{"compound": "delta-tungsten mononitride", "system": "+1% biaxial strain parallel to (10-10)", "method": "r²SCAN", "mean density of states in a window of roughly ±0.2 eV centred on E_F [states/eV per atom]": 0.506, "average band velocity magnitude at E_F [10⁵ m/s]": 7.237, "strain energy [meV per atom]": 5.139, "mean in-plane stress (negative in compression) [GPa]": 7.963}
{"compound": "cubic Re3Ga", "space_group": "Fm-3m", "system": "using the Mn3Ga cell parameters", "method": "HISS", "mean density of states in a window of roughly ±0.2 eV centred on E_F [states/eV per atom]": 0.734}
{"compound": "monoclinic Mg6TiNb2Pb3", "space_group": "C2/m", "method": "GGA-PBEsol", "longitudinal acoustic velocity (polycrystalline average) [km s⁻¹]": 4.430, "transverse acoustic velocity v_T in polycrystalline form [km s⁻¹]": 2.552, "elastic Debye temperature θ_D [K]": 310.4}
{"compound": "MgCdSSe", "space_group": "P3m1", "system": "+1% biaxial strain in the (0001) plane", "method": "PET-MAD-S 1.6+D3(BJ) (machine-learned potential)", "strain energy [meV per atom]": 1.330, "mean in-plane stress (negative in compression) [GPa]": 0.831}
{"compound": "tetragonal CuGeP2", "space_group": "I-42d", "system": "+2% biaxial strain parallel to (001)", "method": "HSE12", "computed electronic band gap [eV]": 0.0}
{"compound": "B1 zirconium nitride", "system": "[111] axis strained by +3%, remaining dimensions unchanged", "method": "GGA-PBEsol", "phonon-limited basal-plane resistivity at room temperature [micro-ohm cm]": 13.09, "c-axis ρ_e-ph at room temperature [micro-ohm cm]": 13.44, "electron-phonon coupling constant λ": 0.733, "electron mean free path at room temperature [nm]": 5.447, "measured": "unstrained ZrN (Fm-3m): electron–phonon coupling constant = 0.67; unstrained ZrN (cubic (A1), Fm-3m): resistivity = 13.6 μΩ cm; unstrained ZrN (rock-salt, Fm-3m): resistivity = 13.6 μΩ cm (bulk, approximate)"}
{"compound": "rhombohedral In3AlSe6", "space_group": "R3", "system": "-1.5% biaxial strain parallel to (0001)", "method": "HSE", "computed electronic band gap [eV]": 0.6}
{"compound": "rhombohedral PbSnSSe", "space_group": "R3m", "method": "r²SCAN", "atomic volume [Å3/atom]": 27}
{"compound": "rhombohedral Ta3NbSe8", "space_group": "R-3m", "method": "rVV10", "remark": "without LO-TO splitting", "highest optical phonon frequency at Γ [cm-1]": 267}
{"compound": "orthorhombic Ta2NbWMo2", "space_group": "Cmmm", "method": "MACE-MPA-0 (machine-learned potential)", "bulk modulus B [GPa]": 273}
{"compound": "hexagonal TaCu3", "space_group": "P-6m2", "method": "rMS-RPBEl", "remark": "doubtful: it includes the strain energy of another functional's geometry", "formation energy from the elements [eV per atom]": 0.2}
{"compound": "Bi2O3", "space_group": "R-3c", "method": "r²SCAN", "density [g/cc]": 9.576, "mean nearest-neighbor separation [Å]": 2.244, "a [Å]": 6.368, "unit cell dimension c [Å]": 13.80, "average distance from the O site to its 4 nearest neighbors [Å]": 2.390, "measured": "Bi2O3 (bismite, P21/c): density = 9200 kg/m³, or 9.2 g/cm³ (298 K)"}